| formula | space group | functional | calculated band gap [eV] |
|---|---|---|---|
| tetragonal Si2CO6 | I41/a, tetragonal | r²SCAN+rVV10 | 6.57 |
| tetragonal MnCuAs | P4/nmm | HSE06 | 0.00 |
| tetragonal BeB2O4 | I4cm, tetragonal | HSE06 | 7.18 |
| orthorhombic ZnGeSb2 | Pna21, orthorhombic | r²SCAN+rVV10 | 0.22 |